Computed values

crystal; symmetry; case; method; remark; result; experiment
MnNbTe4; No. 10; lattice fixed to that of IrMnTe4; vdW-DF-cx; -; "average DOS within approximately ±0.2 eV of the Fermi level 0.583 states/eV per atom; spin polarization near EF 21.90 %; largest single-site spin moment (m_max) 3.589 μ_B"; -
monoclinic InSe; -; strained +1.12% in shear between [010] and [100]; r2SCAN+D4; -; calculated energy gap 1.3 eV; unstrained InSe (γ, R3m): band gap 1.25 eV (single crystal, 298 K, PL peak energy, exfoliated multilayer flake about 20 nm thick, photoluminescence)
TaRu5Si4; P4/mmm; +1.5% biaxial strain in the (110) plane, other dimensions held; r²SCAN; without LO-TO splitting; maximum zone-center phonon frequency (no LO-TO splitting) 437 cm^-1; -
GaGeIr; No. 216; lattice fixed to that of CoGaGe; HSE; -; "average DOS within approximately ±0.2 eV of the Fermi level 0.366 states/eV per atom; average Fermi velocity 10.39 10⁵ m/s"; -
VWP2; P-3m1; -; LDA; -; calculated energy gap 0.0 eV; -
Cd2Gd2Ge4NiPt; No. 21; -; GGA-PBEsol; -; enthalpy of formation -0.5 eV/atom; -
wurtzite InSb; No. 186; strained +1.8% in shear between [1-100] and [0001]; rev-vdW-DF2; -; lowest zone-center optical phonon frequency (negative if imaginary) 26.25 cm^-1; -
ClCsKO2; No. 8; -; GGA-PBEsol; -; V/N 26 Å³ per atom; -
4Ha-Se2Ta; -; (0001) plane strained biaxially by -2%; r2SCAN+D3(BJ); without LO-TO splitting; maximum zone-center phonon frequency (no LO-TO splitting) 280 cm^-1; -
AlCu2Rh; No. 216; -; r²SCAN; -; V/N 13 Å³ per atom; -
AgCa2Ga; No. 225; -; HSE; -; calculated energy gap 0.0 eV; -
alpha-BMo; -; -; r2SCAN+SOC; -; average DOS within approximately ±0.2 eV of the Fermi level 0.321 states/eV per atom; -
AlCl6Cr; No. 148; -; HSE12s; -; magnetic moment 0.4 Bohr magnetons per atom; -
ordered PtS0.5Se0.5; No. 115; -3% strain along [110], no Poisson relaxation; HSE; -; "average nearest-neighbour interatomic distance 2.335 Å; minimum first-shell distance around S 2.315 Å; d_max from S to its first coordination shell 2.315 Å"; -
Mg4NiRh; No. 65; -; GGA-PBEsol; -; "average DOS within approximately ±0.2 eV of the Fermi level 0.403 states/eV per atom; Voigt–Reuss–Hill shear modulus 32.29 GPa; polycrystalline Young's modulus (Hill) 82.14 GPa; Poisson's ratio (Voigt–Reuss–Hill average) 0.272; longitudinal wave speed cL in a polycrystal 4.907 km s⁻¹; vt (polycrystal) 2.747 km s⁻¹"; -
Nb2Mo2CN3; Pm; -; r²SCAN; -; Mo-site bond length averaged over the 6 nearest neighbours 2.196 Å; -
ordered Sr0.5Ca0.5O2; No. 5; -; r2SCAN+D3(BJ)-ATM; -; "lowest zone-center optical phonon frequency (negative if imaginary) 133.3 cm^-1; orientationally averaged electronic relative permittivity εr,∞ 3.150; static refractive index n(0) averaged over directions 1.775"; -
ordered Na1.5Rb0.5AgBi; No. 6; -; LDA; -; enthalpy of formation -0.3 eV/atom; -
O8PbSnSrTi2; No. 8; -; SCAN0; -; calculated smallest valence-to-conduction band gap at the same k-point 4.658 eV; -
HfO3Sr; No. 12; -; GGA-PBEsol; -; V/N 15 Å³ per atom; -
AlCo2Ge2; No. 164; (0001) plane strained biaxially by -1%; HSE; -; "average DOS within approximately ±0.2 eV of the Fermi level 0.249 states/eV per atom; energy difference ΔE with respect to the unstrained lattice 1.846 meV atom⁻¹; average of the two in-plane principal stresses (tension taken as positive) -2.529 GPa"; -
ordered SnS0.25Se0.25Te0.5; No. 160; (11-20) plane strained biaxially by +1.2%; GGA-PBEsol; without LO-TO splitting; maximum zone-center phonon frequency (no LO-TO splitting) 186 cm^-1; -
MnPbSeTe; P4mm; -; TM; "not the ground state; doubtful: it includes the strain energy of another functional's geometry"; enthalpy of formation -0.2 eV/atom; -
F6FeTa; No. 225; +2% strain along [001], no Poisson relaxation; r2SCAN+rVV10; -; "average DOS within approximately ±0.2 eV of the Fermi level 0.630 states/eV per atom; spin polarization near EF -100 %; largest single-site spin moment (m_max) 3.416 μ_B; energy difference ΔE with respect to the unstrained lattice -1.919 meV atom⁻¹; uniaxial stress (+ tensile, − compressive) 2.060 GPa"; -